LaCuO2 (space group Pnma) by r2SCAN -> enthalpy of formation -2.5 eV atom⁻¹
V2Al2PtTe7 (space group P-3m1, #164) by r2SCAN+rVV10 -> enthalpy of formation -0.5 eV atom⁻¹
Zn12Cu3Mg2Sr2 (space group R-3m, #166) by r2SCAN -> enthalpy of formation -0.2 eV atom⁻¹
Cs3Na2TlV2O8 (space group Pm) by r2SCAN -> enthalpy of formation -2.3 eV atom⁻¹
Au5Ni2BiO12 (space group Cm, #8) by r2SCAN+U -> enthalpy of formation -0.4 eV atom⁻¹
Tb5P2S3 (space group Immm) by r2SCAN -> enthalpy of formation -2.2 eV atom⁻¹
TaF3 (space group Pm-3m, #221) by r2SCAN+rVV10 -> enthalpy of formation -2.7 eV atom⁻¹
Al5Er3O12 garnet by PBE0 -> enthalpy of formation -3.5 eV atom⁻¹
NbTi2C2N (space group P6_3/mmc, #194) by PBEsol -> enthalpy of formation -1.2 eV atom⁻¹
YN (space group P6_3/mmc, #194) by HSE06 -> enthalpy of formation -1.6 eV atom⁻¹; vs expt.: YN (fcc, Fm-3m): formation enthalpy -71.5 kcal/mol (298 K)
Zr2N (space group P-3m1, #164) by r2SCAN -> enthalpy of formation -1.3 eV atom⁻¹
AuPd2Ra2 (space group Cmce, #64) by PBEsol -> enthalpy of formation -0.5 eV atom⁻¹
WVSr2O6 (space group P4/mmm, #123) by r2SCAN -> enthalpy of formation -2.9 eV atom⁻¹
LiAlSiTe4 (space group I-4) by r2SCAN -> enthalpy of formation -0.5 eV atom⁻¹
Ga2GeB2O8 (space group P2_1/c, #14) by r2SCAN -> enthalpy of formation -2.2 eV atom⁻¹
MgZrB2O6 (space group R-3, #148) by r2SCAN -> enthalpy of formation -3.0 eV atom⁻¹
AlRh2Sc (space group Fm-3m, #225) by r2SCAN -> enthalpy of formation -1.2 eV atom⁻¹
LiSb4Se4S4 (space group F-43m) by r2SCAN+rVV10 -> enthalpy of formation -0.4 eV atom⁻¹
WNb2O3 (space group P4/mmm, #123) by r2SCAN -> enthalpy of formation -1.9 eV atom⁻¹
Lu4Ir7As6 (space group Im-3m) by r2SCAN -> enthalpy of formation -0.9 eV atom⁻¹
PtFeKO4 (space group Pmmn, #59) by r2SCAN+U -> enthalpy of formation -1.4 eV atom⁻¹
Mn3SbTe2 (space group Cm, #8) by r2SCAN -> enthalpy of formation -0.3 eV atom⁻¹
Hf2N2Cl (space group P-3m1, #164) by r2SCAN -> enthalpy of formation -1.8 eV atom⁻¹
HfNa12O6 (space group R-3, #148) by r2SCAN -> enthalpy of formation -1.4 eV atom⁻¹